Calculated properties

compound, symmetry, method, bulk modulus B [GPa]
Al2BiSb, "P-4m2, No. 115", GGA-PBEsol, 48